DFT results

harmonic transition-state theory on optB88-vdW//rev-vdW-DF2 predicts that the elementary step CO* → C* + O* on Al3Sc(111) (Al/Sc-terminated) (remark: the same calculation in rev-vdW-DF2 missed its lab check on barriers; no saddle, as the path falls straight to the products) has a 200 °C forward rate constant, log10(k/s⁻¹) of 8.1, a 300 °C forward rate constant, log10(k/s⁻¹) of 8.7, a 400 °C forward rate constant, log10(k/s⁻¹) of 9.2 and a log10 of the reactive sticking probability at 300 °C of 0.0.
harmonic transition-state theory on RPBE//rev-vdW-DF2 predicts that the elementary step CH3N(CH3)CH2CH2NCH3* → CH3NCH2CHN(CH3)CH3* + H* at the Ni/Si-terminated (111) surface of NiSi has a 200 °C forward rate constant, log10(k/s⁻¹) of -1.2, a 300 °C forward rate constant, log10(k/s⁻¹) of 1.2, a 400 °C forward rate constant, log10(k/s⁻¹) of 2.9 and a log10 of the reverse rate constant in s⁻¹ at 300 °C, per site at unit coverages of -1.7.
harmonic transition-state theory on optB88-vdW//rev-vdW-DF2 gives the reaction Al(C2H5)Cl* → Al(C2H5)* + Cl* on Al-terminated γ-TiAl(110) (remark: the same calculation in rev-vdW-DF2 missed its lab check on barriers) a 200 °C forward rate constant, log10(k/s⁻¹) of 10.8, a 300 °C forward rate constant, log10(k/s⁻¹) of 11.1, a 400 °C forward rate constant, log10(k/s⁻¹) of 11.3 and a log10 of the reverse rate constant in s⁻¹ at 300 °C, per site at unit coverages of 12.2.
harmonic transition-state theory on r²SCAN+rVV10//rev-vdW-DF2 gives cyclo[C(CHCH3)CHCHCHCHCH]_ads → cyclo[C(CHCH2)CHCHCHCHCH]_ads + H_ads at the ruthenium (0001) surface (remark: the same calculation in rev-vdW-DF2 missed its lab check on barriers) a 200 °C forward rate constant, log10(k/s⁻¹) of 7.9, a 300 °C forward rate constant, log10(k/s⁻¹) of 8.8, a 400 °C forward rate constant, log10(k/s⁻¹) of 9.5 and a log10 of the reverse rate constant in s⁻¹ at 300 °C, per site at unit coverages of 3.9.
harmonic transition-state theory on r²SCAN+rVV10//rev-vdW-DF2 predicts that the reaction CH2CHCCH2* + O* → CH2CHCCH* + OH* on the Ir(211) surface (remark: the same calculation in rev-vdW-DF2 missed its lab check on barriers; a much lower path may exist) has a log₁₀(k1/s⁻¹), forward step, per site with θ = 1 for each adsorbed reactant, T = 200 °C of -4.0, a log₁₀(k1/s⁻¹), forward step, per site with θ = 1 for each adsorbed reactant, T = 300 °C of -1.1, a log₁₀(k1/s⁻¹), forward step, per site with θ = 1 for each adsorbed reactant, T = 400 °C of 1.0 and a log10 of the reverse rate constant in s⁻¹ at 300 °C, per site at unit coverages of -4.4.
harmonic transition-state theory on RPBE//rev-vdW-DF2 gives *SiBrI2 → *SiI2 + *Br on Mo3Si(110) (Si-terminated) a 200 °C forward rate constant, log10(k/s⁻¹) of 8.3, a 300 °C forward rate constant, log10(k/s⁻¹) of 9.1, a 400 °C forward rate constant, log10(k/s⁻¹) of 9.6 and a log10 of the reverse rate constant in s⁻¹ at 300 °C, per site at unit coverages of 10.6.
harmonic transition-state theory on optB88-vdW//rev-vdW-DF2 gives the reaction CH3CH2CH2* → CH3CHCH2* + H* on Al-terminated θ-CuAl2(001) (remark: the same calculation in rev-vdW-DF2 missed its lab check on barriers) a 200 °C forward rate constant, log10(k/s⁻¹) of 2.9, a 300 °C forward rate constant, log10(k/s⁻¹) of 4.6, a 400 °C forward rate constant, log10(k/s⁻¹) of 5.9 and a log10 of the reverse rate constant in s⁻¹ at 300 °C, per site at unit coverages of 5.6.
harmonic transition-state theory on r²SCAN+rVV10//rev-vdW-DF2 predicts that the reaction NH2* + O* → NH* + OH* on the Pt(111) surface (remark: the same calculation in rev-vdW-DF2 missed its lab check on barriers) has a log₁₀(k1/s⁻¹), forward step, per site with θ = 1 for each adsorbed reactant, T = 200 °C of 2.8, a log₁₀(k1/s⁻¹), forward step, per site with θ = 1 for each adsorbed reactant, T = 300 °C of 4.6, a log₁₀(k1/s⁻¹), forward step, per site with θ = 1 for each adsorbed reactant, T = 400 °C of 5.8 and a log10 of the reverse rate constant in s⁻¹ at 300 °C, per site at unit coverages of 3.4.
harmonic transition-state theory on r²SCAN+rVV10//rev-vdW-DF2 predicts that the reaction Mo((CH3)3CN)2(CH3)Cl* + H* → Mo((CH3)3CN)2Cl* + CH4* on Mo(110) (remark: the same calculation in rev-vdW-DF2 missed its lab check on barriers; a ligand is bound by another atom than usual; further bonds break past the saddle) has a log₁₀(k1/s⁻¹), forward step, per site with θ = 1 for each adsorbed reactant, T = 200 °C of -0.8, a log₁₀(k1/s⁻¹), forward step, per site with θ = 1 for each adsorbed reactant, T = 300 °C of 1.6 and a log₁₀(k1/s⁻¹), forward step, per site with θ = 1 for each adsorbed reactant, T = 400 °C of 3.3.
harmonic transition-state theory on optB88-vdW//rev-vdW-DF2 predicts that the reaction W(OH)* + H* → W* + H2O* on W(110) (remark: the same calculation in rev-vdW-DF2 missed its lab check on barriers; the saddle is only one stage's, and another may be higher; DFT didn't follow the whole path) has a log₁₀(k1/s⁻¹), forward step, per site with θ = 1 for each adsorbed reactant, T = 200 °C of -7.5, a log₁₀(k1/s⁻¹), forward step, per site with θ = 1 for each adsorbed reactant, T = 300 °C of -3.7, a log₁₀(k1/s⁻¹), forward step, per site with θ = 1 for each adsorbed reactant, T = 400 °C of -1.1 and a log10 of the reverse rate constant in s⁻¹ at 300 °C, per site at unit coverages of 10.0.
harmonic transition-state theory on optB88-vdW//rev-vdW-DF2 predicts that the elementary step Ni(acac)2* + O* → Ni(CH3C(O)CHC(CH2)O)(acac)* + OH* over Ni(111) (acac: acetylacetonate) (remark: the same calculation in rev-vdW-DF2 missed its lab check on barriers; the barrier may be too low, as DFT didn't follow the whole path) has a log₁₀(k1/s⁻¹), forward step, per site with θ = 1 for each adsorbed reactant, T = 200 °C of 6.2, a log₁₀(k1/s⁻¹), forward step, per site with θ = 1 for each adsorbed reactant, T = 300 °C of 7.5, a log₁₀(k1/s⁻¹), forward step, per site with θ = 1 for each adsorbed reactant, T = 400 °C of 8.4 and a log10 of the reverse rate constant in s⁻¹ at 300 °C, per site at unit coverages of 5.8.
harmonic transition-state theory on RPBE//rev-vdW-DF2 gives SiCl2F2* ⟶ SiCl2F* + F* at the Si-terminated (011) facet of IrSi (lattice constants b < a < c) (remark: further bonds break past the saddle; the reactant is unbound in this method, so this means little) a 200 °C forward rate constant, log10(k/s⁻¹) of 1.0, a 300 °C forward rate constant, log10(k/s⁻¹) of 2.9 and a 400 °C forward rate constant, log10(k/s⁻¹) of 4.3.
harmonic transition-state theory on optB88-vdW//rev-vdW-DF2 gives CH3C(CH)NC* dissociation into CH3CCH* and CN* on the Co/Si-terminated CoSi(100) surface (remark: the same calculation in rev-vdW-DF2 missed its lab check on barriers) a 200 °C forward rate constant, log10(k/s⁻¹) of 1.8, a 300 °C forward rate constant, log10(k/s⁻¹) of 3.7, a 400 °C forward rate constant, log10(k/s⁻¹) of 5.1 and a log10 of the reverse rate constant in s⁻¹ at 300 °C, per site at unit coverages of 6.4.
harmonic transition-state theory on rev-vdW-DF2 gives the elementary step *Al(CH3CH(CH2)CH3)(Me-amd) → *Al(Me-amd) + *CH3CH(CH2)CH3 over Al/Rh-terminated RhAl(110) (Me-amd: N,N'-dimethylacetamidinate) (remark: this method missed its lab check on barriers) a 200 °C forward rate constant, log10(k/s⁻¹) of 7.5, a 300 °C forward rate constant, log10(k/s⁻¹) of 8.6, a 400 °C forward rate constant, log10(k/s⁻¹) of 9.4 and a log10 of the reverse rate constant in s⁻¹ at 300 °C, per site at unit coverages of 7.9.
harmonic transition-state theory on r²SCAN+rVV10//rev-vdW-DF2 gives the reaction MoH2Cp2* → MoHCp2* + H* on Si-terminated tetragonal MoSi2(112) (remark: the same calculation in rev-vdW-DF2 missed its lab check on barriers) a 200 °C forward rate constant, log10(k/s⁻¹) of 9.2, a 300 °C forward rate constant, log10(k/s⁻¹) of 9.9, a 400 °C forward rate constant, log10(k/s⁻¹) of 10.3, a log10 of the reverse rate constant in s⁻¹ at 300 °C, per site at unit coverages of 0.5 and a log10 of the reactive sticking probability at 300 °C of 0.0.
harmonic transition-state theory on RPBE//rev-vdW-DF2 gives the reaction B2* → 2 B* on Ni-terminated δ-Ni2Si(100) (axes b < a < c) (remark: the saddle has no imaginary mode on a rigid slab; the surface itself rearranges) a 200 °C forward rate constant, log10(k/s⁻¹) of 11.1, a 300 °C forward rate constant, log10(k/s⁻¹) of 11.4 and a 400 °C forward rate constant, log10(k/s⁻¹) of 11.7.